Computed values

Formula  Symmetry  System  Functional  Remark  Result
GaAlP$_{2}$  R3m  neutral V$_{\mathrm{Ga}}$ center, 28-atom cell, from the pure elements  DFT (PBE)  -  formation energy 4.57 eV
YNi2B2C  I4/mmm  (100) surface, 5.3 Å film  PBE+rVV10L  doubtful: it includes the strain energy of another functional's geometry  surface energy 2.42 J/m2